WSeTe (space group P6_3mc, #186) was studied in HSE06@PBE, where its calculated largest spacing between adjacent energy levels near the Fermi level equals 1.200 eV and its calculated HOMO-LUMO energy gap ΔEHL equals 1.200 eV.